[r2SCAN+rVV10] uncovered (0001) face of ruthenium, band of the symmetric N-C stretch of CH3 bonded to N (one mode per cell) at the reacting site before the step NMe2* + H* → HNMe2 (earlier: HNMe2 dissociates at a bond to H), computational cell 1.0 nm² in area (remark: not checked against measurements): IR intensity per cell with the field normal to the surface = 5.9 km/mol
[PBEsol] H-terminated Ge(111) (one H per surface Ge atom), band of the antisymmetric Hf-N stretch of N bonded to two C and Hf (mixed with the rock of CH3 bonded to N; symmetric N-C stretch of CH3 bonded to N; 2 modes per cell) at the reacting site after the step Ge-H* + Hf(NMe2)4 → Ge-Hf(NMe2)3* + HNMe2, computational cell 1.2 nm² in area (remark: not checked against measurements; the product may have lower forms): IR intensity per cell with the field normal to the surface = 0.0 km/mol
[PBEsol] AlN(10-10) slab with a single H adsorbed on every top-layer N and a single OH on every top-layer Al, band of the Al-O stretch of OH bonded to Al (mixed with the bend of OH bonded to Al; motion of the slab's own bonds; 4 modes per cell) at the reacting site before the step O-H* + MoO2Cl2 → O-MoO2Cl* + HCl, computational cell 0.9 nm² in area (remark: not checked against measurements): IR intensity per cell with the field normal to the surface = 190 km/mol
[PBEsol] SiO2 (amorphous, surface OH: 4.1 nm⁻²), band of the Si-O stretch of OH bonded to Si (mixed with the bend of OH bonded to Si; motion of the slab's own bonds; the higher in wavenumber of 2 such; one mode per cell) at the reacting site after the step O-H* + SiMe3(OMe) → O-SiMe2(OMe)* + CH4, computational cell 1.5 nm² in area (remark: not checked against measurements; one small patch, and a learned potential made the glass; the product may have lower forms; rough, from few k-points): total in-plane IR intensity per cell (both components added) = 9.2 km/mol
[rev-vdW-DF2] uncovered (111) face of iridium, band of the symmetric Ir-N stretch of N bonded to two C and two Ir (mixed with the torsion of CH3 bonded to N; motion of the slab's own bonds; one mode per cell) at the reacting site after the step SiMe3* → SiMe2* + Me* (earlier: SiMe3(NMe2) dissociates at its bond to NMe2), computational cell 1.0 nm² in area (remark: not checked against measurements; the product may have lower forms): IR intensity per cell with the field normal to the surface = 0.4 km/mol
[HSE06-D3(BJ)] hydroxyl-covered (0001) face of alpha-Al2O3 with 15.3 bridged OH groups/nm², band of the symmetric Si-C stretch of CH3 bonded to Si (one mode per cell) at the reacting site after the step O-H* + SiMe3Cl → O-SiMe3* + HCl, computational cell 1.4 nm² in area (remark: not checked against measurements; the product may have lower forms; less sure, as it couples to atoms that were held): IR intensity per cell with the field normal to the surface = 29 km/mol
[rev-vdW-DF2] InGaZnO4 (amorphous, surface OH: 6.9 nm⁻²), band of the rock of CH3 bonded to C (mixed with the C-C stretch of CH3 bonded to C; the lower in wavenumber of 2 such; one mode per cell) at the reacting site before the step O-H* + O-SiH2(NEt2)* → (O)2SiH2* + HNEt2 (earlier: SiH2(NEt2)2 binds at O-H and loses NEt2 as HNEt2), computational cell 1.2 nm² in area (remark: not checked against measurements; one small patch, and a learned potential made the glass): IR intensity per cell with the field normal to the surface = 0.3 km/mol
[PBEsol] uncovered (110) face of molybdenum, band of the C-C stretch of CH2 bonded to C and Ru (mixed with the C-C stretch of CH3 bonded to C; one mode per cell) at the reacting site after the step Ru(dmbd)(CO)3 → Ru(dmbd)(CO)2* + CO* (dmbd = 2,3-dimethylbutadiene), computational cell 1.1 nm² in area (remark: not checked against measurements; the product may have lower forms): IR intensity per cell with the field normal to the surface = 0.0 km/mol
[r2SCAN+rVV10] Si(100)-(2×1):H with one H bonded to each Si of every dimer, band of the wag of H bonded to Ru and Si (one mode per cell) at the reacting site after the step Si-H* + Ru(EtCp)(dmpd) → Si-Ru(EtCp)* + Hdmpd (dmpd = 2,4-dimethylpentadienyl), computational cell 1.2 nm² in area (remark: not checked against measurements; the product may have lower forms): IR intensity per cell with the field normal to the surface = 1.4 km/mol
[PBEsol] otherwise clean Si0.75Ge0.25(001)-2×1, band of the bend of SiH bonded to Ge and two Si (mixed with the bend of SiH bonded to three Si; 2 modes per cell) at the reacting site before the step H* + H* → H2(g) (at the two atoms of one dimer (Si-H and Si-H)), computational cell 2.4 nm² in area (remark: not checked against measurements; rough, from few k-points): total in-plane IR intensity per cell (both components added) = 280 km/mol
[r2SCAN+rVV10] β-Si3N4(0001) (NH2: 6.0 nm⁻², NH: 6.0 nm⁻²), band of the Si-N stretch of NH2 bonded to Si (mixed with the motion of the slab's own bonds; 6 modes per cell) at the reacting site before the step N-H* + HfBr4 → N-HfBr3* + HBr, computational cell 1.5 nm² in area (remark: not checked against measurements): IR intensity per cell with the field normal to the surface = 130 km/mol
[PBEsol] 2×2 In0.5Ga0.5P(001) surface under H coverage, band of the antisymmetric P-H stretch of PH2 bonded to P (one mode per cell) at the reacting site after the step PH3(g) + H* → PH2* + H2(g) (at a surface P atom; with one H on each dimer), computational cell 1.3 nm² in area (remark: not checked against measurements; the product may have lower forms): IR intensity per cell with the field normal to the surface = 1.1 km/mol
[r2SCAN+rVV10] H-covered GaN(0001), band of the Ga-H stretch of GaH bonded to three N (2 modes per cell) at the reacting site before the step H* + H* → H2(g) (at two neighbouring top atoms (Ga-H and Ga-H); with H on three top atoms in four), computational cell 1.0 nm² in area (remark: not checked against measurements): IR intensity per cell with the field normal to the surface = 58 km/mol
[rev-vdW-DF2] bare InP(110), band of the Mo-P stretch of P bonded to three In and Mo (mixed with the motion of the slab's own bonds; one mode per cell) at the reacting site after the step MoO2Cl2 → MoO2Cl* + Cl*, computational cell 1.5 nm² in area (remark: not checked against measurements; the product may have lower forms): IR intensity per cell with the field normal to the surface = 4.7 km/mol
[rev-vdW-DF2] TiN(111), with a full layer of NH in the places of the next N, band of the antisymmetric Ti-N stretch of NH bonded to three Ti (mixed with the Ti-N stretch of NH bonded to three Ti; 19 modes per cell), 0.9 nm² cell (remark: not checked against measurements; an idealized termination; less sure, as it couples to atoms that were held): IR intensity per cell with the field normal to the surface = 0.0 km/mol
[PBEsol] Si0.5Ge0.5(100), with OH on each dimer's Si and H on its Ge, on alternate sides of the row, band of the symmetric Hf-N stretch of N bonded to two C and Hf (mixed with the rock of CH3 bonded to N; symmetric N-C stretch of CH3 bonded to N; one mode per cell) at the reacting site after the step O-H* + Hf(NMe2)4 → O-Hf(NMe2)3* + HNMe2, 1.2 nm² cell (remark: not checked against measurements; one random arrangement of the alloy; the product may have lower forms): IR intensity per cell with the field normal to the surface = 6.8 km/mol